Q: What does DFT (r2SCAN) give for an In atom (bonded to 5 O; to 6 O without the defect; 2.54 Å from the defect) at an O vacancy (charge +2; the missing O was bonded to 4 In; nearest metals In at 2.1 Å, In at 2.3 Å, In at 2.5 Å, In at 2.6 Å and In at 3.3 Å) in amorphous oxide of In and Zn in the atomic ratio 2:1 (remark: not checked against measurements; a learned potential made the glass; without the cell's charged background, about 0.2 eV higher per unit of positive charge; with the core hole its sign may differ)?
A: The initial-state In 1s binding-energy shift (relative to its element's mean in the defect-free film) is 0.23 eV and the initial-state In 1s binding-energy shift (relative to the same atom without the defect) is 0.27 eV.

Q: What does DFT (r2SCAN) give for an In atom (bonded to 5 O; to 6 O without the defect; 2.18 Å from the defect) at an O vacancy (charge 0; the missing O was bonded to 3 In and 1 Ga; nearest metals Ga at 1.5 Å, In at 2.2 Å, In at 2.2 Å, In at 2.8 Å and In at 3.6 Å) in In-Ga-Zn oxide (amorphous, 10:1:1 metal atomic ratio) (remark: not checked against measurements; a learned potential made the glass; the structure isn't a minimum in HSE06; includes a lasting rearrangement of the glass; with the core hole its sign may differ)?
A: The initial-state In 1s binding-energy shift (relative to its element's mean in the defect-free film) is 0.13 eV and the initial-state In 1s binding-energy shift (relative to the same atom without the defect) is 0.35 eV.

Q: What does DFT (r2SCAN) give for an In atom (bonded to 6 O; 3.83 Å from the defect) at an O vacancy (charge 0; the missing O was bonded to 2 In and 1 Zn; nearest metals In at 1.8 Å, Zn at 2.0 Å, In at 2.1 Å, In at 3.5 Å and Ga at 3.5 Å) in In-Ga-Zn oxide (amorphous, 4:2:3 metal atomic ratio) (remark: not checked against measurements; a learned potential made the glass; with the core hole its sign may differ)?
A: The initial-state In 1s binding-energy shift (relative to its element's mean in the defect-free film) is 0.03 eV and the initial-state In 1s binding-energy shift (relative to the same atom without the defect) is -0.03 eV.

Task: estimate the DFT (r2SCAN) result for an In atom (bonded to 5 O; 2.42 Å from the defect) at an O vacancy (charge +2; the missing O was bonded to 3 In and 1 Zn; nearest metals Zn at 1.3 Å, In at 2.3 Å, In at 2.4 Å, In at 2.9 Å and Zn at 3.2 Å) in amorphous In-Zn oxide (In:Zn = 5:1) (remark: not checked against measurements; a learned potential made the glass; includes a lasting rearrangement of the glass; without the cell's charged background, about 0.2 eV higher per unit of positive charge; with the core hole its sign may differ).
Answer: initial-state In 1s binding-energy shift (relative to its element's mean in the defect-free film) 0.49 eV and initial-state In 1s binding-energy shift (relative to the same atom without the defect) -0.01 eV

Q: What does DFT (r2SCAN) give for an In atom (bonded to 5 O; 2.80 Å from the defect) at an O vacancy (charge +2; the missing O was bonded to 3 In and 1 Ga; nearest metals In at 2.0 Å, In at 2.2 Å, Ga at 2.4 Å, In at 2.8 Å and Zn at 3.6 Å) in amorphous InGaZnO4 of low density (4.75 g/cm³) (remark: not checked against measurements; a learned potential made the glass; includes a lasting rearrangement of the glass; without the cell's charged background, about 0.2 eV higher per unit of positive charge; with the core hole its sign may differ)?
A: The initial-state In 1s binding-energy shift (relative to its element's mean in the defect-free film) is 0.64 eV and the initial-state In 1s binding-energy shift (relative to the same atom without the defect) is 0.12 eV.

Task: estimate the DFT (r2SCAN) result for an In atom (bonded to 6 O; 2.56 Å from the defect) at interstitial H (charge +1; as a hydroxyl; nearest metals In at 2.4 Å, Zn at 2.6 Å, In at 2.6 Å, In at 2.9 Å and Ga at 3.0 Å) in In-Ga-Zn oxide (amorphous, 3:1:1 metal atomic ratio) (remark: not checked against measurements; a learned potential made the glass; without the cell's charged background, about 0.2 eV higher per unit of positive charge; with the core hole its sign may differ).
Answer: initial-state In 1s binding-energy shift (relative to its element's mean in the defect-free film) -0.04 eV and initial-state In 1s binding-energy shift (relative to the same atom without the defect) 0.15 eV

Task: estimate the DFT (r2SCAN) result for an In atom (neighbours O at 2.11, 2.14, 2.29, 2.31 and 2.35 Å; H at 1.80 Å; nearest metal Ga at 3.19 Å; 1.8 Å from the defect) at two interstitial H from a split H2 (charge 0; as one H on metal and a hydroxyl; the metals nearest to either H are In at 1.8 Å, Ga at 2.3 Å, In at 2.7 Å, In at 2.7 Å and In at 2.8 Å) in amorphous oxide of In and Ga in the atomic ratio 1:1 (remark: not checked against measurements; a learned potential made the glass; with the core hole its sign may differ).
Answer: initial-state In 1s binding-energy shift (relative to its element's mean in the defect-free film) -0.15 eV and initial-state In 1s binding-energy shift (relative to the same atom without the defect) -0.52 eV

Task: estimate the DFT (r2SCAN) result for an In atom (bonded to 6 O; 3.90 Å from the defect) at an O vacancy (charge +2; the missing O was bonded to 2 In, 1 Ga and 1 Zn; nearest metals Zn at 2.2 Å, Ga at 2.3 Å, In at 2.5 Å, In at 2.5 Å and Ga at 3.2 Å) in amorphous In-Ga-Zn oxide (In:Ga:Zn = 4:1:1) (remark: not checked against measurements; a learned potential made the glass; includes a lasting rearrangement of the glass; without the cell's charged background, about 0.2 eV higher per unit of positive charge; with the core hole its sign may differ).
Answer: initial-state In 1s binding-energy shift (relative to its element's mean in the defect-free film) -0.32 eV and initial-state In 1s binding-energy shift (relative to the same atom without the defect) -0.16 eV

Task: estimate the DFT (r2SCAN) result for an In atom (neighbours O at 1.99, 2.06, 2.09, 2.22 and 2.52 Å; nearest metal Ga at 2.99 Å; 2.46 Å from the defect) at an O vacancy (charge +2; the missing O was bonded to 4 In; nearest metals In at 2.3 Å, In at 2.4 Å, In at 2.5 Å, In at 2.8 Å and In at 3.0 Å) in amorphous In-Ga oxide (In:Ga = 2:1) (remark: not checked against measurements; a learned potential made the glass; without the cell's charged background, about 0.2 eV higher per unit of positive charge; with the core hole its sign may differ).
Answer: initial-state In 1s binding-energy shift (relative to its element's mean in the defect-free film) 0.63 eV and initial-state In 1s binding-energy shift (relative to the same atom without the defect) 0.52 eV

Q: What does DFT (r2SCAN) give for an In atom (bonded to 5 O; 3.16 Å from the defect) at interstitial H (charge +1; as a hydroxyl; nearest metals Ga at 2.4 Å, In at 2.6 Å, Zn at 2.9 Å, In at 3.1 Å and In at 3.2 Å) in In-Ga-Zn oxide (amorphous, 5:1:6 metal atomic ratio) (remark: not checked against measurements; a learned potential made the glass; without the cell's charged background, about 0.2 eV higher per unit of positive charge; with the core hole its sign may differ)?
A: The initial-state In 1s binding-energy shift (relative to its element's mean in the defect-free film) is 0.31 eV and the initial-state In 1s binding-energy shift (relative to the same atom without the defect) is -0.03 eV.

Task: estimate the DFT (r2SCAN) result for an In atom (bonded to 6 O; 3.74 Å from the defect) at interstitial H (charge -1; as a hydroxyl; nearest metals Ga at 2.3 Å, In at 2.7 Å, Zn at 2.7 Å, In at 2.9 Å and In at 3.0 Å) in In-Ga-Zn oxide (amorphous, 2:1:3 metal atomic ratio) (remark: not checked against measurements; a learned potential made the glass; the structure isn't a minimum in HSE06; it may ionize in a larger cell; metals trap two of the electrons, and in HSE06 such forms are almost never as stable as charge +1; without the cell's charged background, about 0.2 eV higher per unit of positive charge; with the core hole its sign may differ).
Answer: initial-state In 1s binding-energy shift (relative to its element's mean in the defect-free film) 0.25 eV and initial-state In 1s binding-energy shift (relative to the same atom without the defect) 0.05 eV

Task: estimate the DFT (r2SCAN) result for an In atom (bonded to 6 O; to 5 O without the defect; 2.84 Å from the defect) at interstitial H (charge -1; as a hydroxyl; nearest metals Ga at 2.3 Å, In at 2.5 Å, In at 2.5 Å, In at 2.8 Å and Ga at 3.1 Å) in amorphous oxide of In and Ga in the atomic ratio 1:2 (remark: not checked against measurements; a learned potential made the glass; metals trap two of the electrons, and in HSE06 such forms are almost never as stable as charge +1; includes a lasting rearrangement of the glass; without the cell's charged background, about 0.2 eV higher per unit of positive charge; with the core hole its sign may differ).
Answer: initial-state In 1s binding-energy shift (relative to its element's mean in the defect-free film) -0.09 eV and initial-state In 1s binding-energy shift (relative to the same atom without the defect) -0.31 eV

Task: estimate the DFT (r2SCAN) result for an In atom (with a share of the trapped electrons; neighbours O at 2.14, 2.18, 2.26 and 2.41 Å; nearest metal In at 2.93 Å; 2.09 Å from the defect) at an O vacancy (charge 0; the missing O was bonded to 2 In and 1 Zn; nearest metals In at 2.0 Å, In at 2.1 Å, Zn at 2.6 Å, Zn at 2.8 Å and Zn at 3.4 Å) in amorphous oxide of In and Zn in the atomic ratio 1:3 (remark: not checked against measurements; a learned potential made the glass; it may ionize in a larger cell; with the core hole its sign may differ).
Answer: initial-state In 1s binding-energy shift (relative to its element's mean in the defect-free film) 0.37 eV and initial-state In 1s binding-energy shift (relative to the same atom without the defect) 0.21 eV

Q: What does DFT (r2SCAN) give for an In atom (bonded to 4 O; 3.99 Å from the defect) at interstitial H (charge +1; as a hydroxyl; nearest metals Ga at 2.5 Å, In at 2.7 Å, Zn at 2.8 Å, Ga at 3.1 Å and In at 3.1 Å) in In-Ga-Zn oxide (amorphous, 3:2:1 metal atomic ratio) (remark: not checked against measurements; a learned potential made the glass; includes a lasting rearrangement of the glass; without the cell's charged background, about 0.2 eV higher per unit of positive charge; with the core hole its sign may differ)?
A: The initial-state In 1s binding-energy shift (relative to its element's mean in the defect-free film) is 0.18 eV and the initial-state In 1s binding-energy shift (relative to the same atom without the defect) is 0.03 eV.

Task: estimate the DFT (r2SCAN) result for an In atom (bonded to 5 O; 3.57 Å from the defect) at an O vacancy holding two H (charge +2; as one H on metal and a hydroxyl; the missing O was bonded to 2 In and 2 Ga; nearest metals Ga at 1.9 Å, Ga at 2.4 Å, In at 2.5 Å, In at 3.0 Å and In at 3.4 Å) in In-Ga-Zn oxide (amorphous, 2:3:1 metal atomic ratio) (remark: not checked against measurements; a learned potential made the glass; without the cell's charged background, about 0.2 eV higher per unit of positive charge; with the core hole its sign may differ).
Answer: initial-state In 1s binding-energy shift (relative to its element's mean in the defect-free film) 0.33 eV and initial-state In 1s binding-energy shift (relative to the same atom without the defect) 0.14 eV

Task: estimate the DFT (r2SCAN) result for an In atom (bonded to 5 O; 2.57 Å from the defect) at interstitial H (charge -1; as a hydroxyl; nearest metals In at 2.6 Å, Zn at 2.6 Å, Zn at 2.6 Å, In at 2.7 Å and In at 2.8 Å) in In-Ga-Zn oxide (amorphous, 2:1:2 metal atomic ratio) (remark: not checked against measurements; a learned potential made the glass; it may ionize in a larger cell; metals trap two of the electrons, and in HSE06 such forms are almost never as stable as charge +1; without the cell's charged background, about 0.2 eV higher per unit of positive charge; with the core hole its sign may differ).
Answer: initial-state In 1s binding-energy shift (relative to its element's mean in the defect-free film) 0.17 eV and initial-state In 1s binding-energy shift (relative to the same atom without the defect) -0.06 eV